Compound	Case	Functional	Remark	E_vac − E_CBM [eV]
Ga4S2SeTe	freestanding sheet, uniaxially strained by +0.75% along a shortest lattice vector	MS2	doubtful	3.91